Calculated properties

[G0W0 from HSE06 with spin-orbit coupling] barium digermanide (BaGe2) (space group P-3m1), start: HSE06: energy margin of the class assignment at the G0W0 level = 0.40 eV, signed inversion gap at the G0W0 level (negative when bands are inverted) = -2.05 eV, lasting inversion energy from one-shot GW = -0.40 eV
[G0W0 from HSE06 with spin-orbit coupling] HfPtSi (space group Pnma), start: HSE06: energy margin of the class assignment at the G0W0 level = 1.12 eV, signed inversion gap at the G0W0 level (negative when bands are inverted) = -1.12 eV, lasting inversion energy from one-shot GW = -1.12 eV
[G0W0 from HSE06 with spin-orbit coupling] BeCdSn2As2 (space group P63mc), start: HSE06: energy margin of the class assignment at the G0W0 level = 0.44 eV, signed inversion gap at the G0W0 level (negative when bands are inverted) = -1.21 eV, lasting inversion energy from one-shot GW = -0.44 eV
[G0W0 from HSE06 with spin-orbit coupling] Na2Hg2Te3 (space group R-3m), start: HSE06: energy margin of the class assignment at the G0W0 level = 0.02 eV, signed inversion gap at the G0W0 level (negative when bands are inverted) = -0.02 eV, lasting inversion energy from one-shot GW = -0.02 eV
[G0W0 from HSE06 with spin-orbit coupling] Be4Ge5As6Po (space group F-43m), start: HSE06: energy margin of the class assignment at the G0W0 level = 0.77 eV, signed inversion gap at the G0W0 level (negative when bands are inverted) = 0.77 eV, lasting inversion energy from one-shot GW = 0.77 eV
[G0W0 from HSE06 with spin-orbit coupling] W2Al4Si (space group C2/m), start: HSE06: energy margin of the class assignment at the G0W0 level = 0.29 eV, signed inversion gap at the G0W0 level (negative when bands are inverted) = -0.29 eV, lasting inversion energy from one-shot GW = -0.29 eV
[G0W0 from HSE06 with spin-orbit coupling] GaSn2Sb (space group P3m1), start: HSE06: energy margin of the class assignment at the G0W0 level = 0.26 eV, signed inversion gap at the G0W0 level (negative when bands are inverted) = -0.26 eV, lasting inversion energy from one-shot GW = -0.26 eV
[G0W0 from HSE06 with spin-orbit coupling] GeBi2Po2Te2 (space group R-3m), start: HSE06: energy margin of the class assignment at the G0W0 level = 0.10 eV, signed inversion gap at the G0W0 level (negative when bands are inverted) = -0.10 eV, lasting inversion energy from one-shot GW = -0.10 eV